First-principles data

Formula, Space group, Case, Theory, Remark, Result, observed
Si3N4, -, "(0001) film, about 7 Å thick", DFT (PBEsol), -, theoretical VBM–CBM gap 1.90 eV, -
Na6SiTe, P-6m2, -, DFT (LDA), doubtful: it includes the strain energy of another functional's geometry, formation energy -0.26 eV per atom, -
TaSi2, I4/mmm, "(001) surface, 12.2 Å film", DFT (r2SCAN), -, workfunction 4.19 eV, TaSi2 (P6222): work function 4.71 eV (298 K)
GaAl3B2N6, Cm, "neutral aluminum vacancy (site 2 of 3), 36-atom simulation cell", DFT (LDA), "doubtful: the moment doesn't fit the electron count, so bands are partly filled on this k-mesh", total magnetic moment per cell 2.57 μB; largest local magnetic moment (spin contribution) 0.667 μB, -
ZrSnGe4Si2O16, Cm, -, PBE0@PBE, -, theoretical VBM–CBM gap 4.75 eV, -
CoSO, P3m1, "neutral sulfur on the cobalt site, supercell size: 27 atoms, reference: pure elements", rev-vdW-DF2, -, ΔEf 0.93 eV, -
GaAlS3(1 0 0) surface, C2/m, d_slab = 15.1 Å, DFT (r2SCAN), -, conduction band minimum below the vacuum level 5.27 eV, -
LuGaAl2O6, R3, -, MACE-MPA-0 (machine-learned potential), -, formation energy -2.97 eV per atom, -
HfTiVN3, P3m1, "(11-20) surface, 4.6 Å film", r2SCAN+rVV10, doubtful: it includes the strain energy of another functional's geometry, surface energy γ 3.08 J/m², -
Te3Se5, Pm-3m, -, DFT (PBEsol), -, theoretical density 6.416 g/cm3; mean distance to the closest neighbouring atom 2.930 angstrom; a 5.860 angstrom; mean interatomic distance between tellurium and its 6 nearest neighbouring atoms 2.930 angstrom; mean interatomic distance between selenium and its 6 nearest neighbouring atoms 2.930 angstrom, -
CuPt-ordered InP0.5As0.5(11-20) surface, -, d_slab = 8.5 Å, PBE+D3, doubtful: it includes the strain energy of another functional's geometry, surface energy γ 0.66 J/m², -
LiAgSnSb2, P-4m2, -, DFT (PBE), -, a 4.742 angstrom; c lattice constant 6.339 angstrom; theoretical density 5.558 g/cm3; mean distance to the closest neighbouring atom 2.836 angstrom; mean interatomic distance between antimony and its 6 nearest neighbouring atoms 2.886 angstrom, -
Ta3Ge2Si4, C2, -, MACE-MPA-0 (machine-learned potential), without LO-TO splitting, highest Γ-point phonon frequency 357 cm^-1, -
Al4GeO8, C2/m, "(001) surface, 7.6 Å film", PBE+D3, doubtful: it includes the strain energy of another functional's geometry, surface energy γ 1.84 J/m², -
Zn2SnGeO6, C2/m, -, SCAN, doubtful: it includes the strain energy of another functional's geometry, formation energy -1.75 eV per atom, -
CoNiB2, Amm2, -, DFT (PBE), -, density of states N(E) averaged over approximately EF ± 0.2 eV 0.528 states/eV per atom; mean Fermi velocity ⟨vF⟩ 3.220 10⁵ m/s; G_VRH 130.4 GPa; E_Hill 338.4 GPa; Hill-averaged Poisson ratio 0.297; vL (polycrystal) 7.878 km s⁻¹, -
WSiC2, R3m, "substitutional gallium impurity at the silicon site, 1 in every 7 substituted", DFT (r2SCAN), -, a 3.136 angstrom; c lattice constant 16.62 angstrom; average distance from the dopant site to its 4 nearest neighbors 2.063 angstrom; lattice volume change on a per-atom basis 1.538 %, -
NbTi3Si4, Pmmm, "substitutional hafnium impurity at the titanium site (site 1 of 3), 16.7% Hf-doped, at a (001) biaxial strain of +1% (ordered structure's axes)", DFT (PBEsol), -, a 3.584 angstrom; b-axis length 4.355 angstrom; c lattice constant 7.587 angstrom; average distance from the dopant site to its 12 nearest neighbors 2.827 angstrom; lattice volume change on a per-atom basis 1.098 %, -
Be3ZnO4, I-42m, under +0.5% of biaxial strain in the (001) plane, DFT (PBEsol), -, a 4.046 angstrom; c lattice constant 7.797 angstrom, -
Ti2CN, Amm2, -, DFT (PBEsol), -, a 4.245 angstrom; b-axis length 4.247 angstrom; c lattice constant 12.75 angstrom, -
WRe2S3Se3, -, sheet, DFT (LDA), doubtful: it includes the strain energy of another functional's geometry, formation energy -0.46 eV per atom, -
WMoS2Se2, Pm, "neutral Mo vacancy (next to 2 S and 4 Se), 24-atom cell, from the pure elements", SevenNet-l3i5+D3(BJ) (machine-learned potential), -, ΔEf 4.01 eV, -
SnPt3S2Se6, P3m1, -, DFT (LDA), doubtful: it includes the strain energy of another functional's geometry, formation energy -0.41 eV per atom, -
InN, F-43m, "neutral nitrogen vacancy, supercell of 32 atoms, under nitrogen-rich conditions", PET-OMat-S (machine-learned potential), -, ΔEf 0.95 eV, -